## TaHfW2 [Fm-3m]
SCAN results
remark: doubtful: it includes the strain energy of another functional's geometry
formation energy from the elements: 0.08 eV atom⁻¹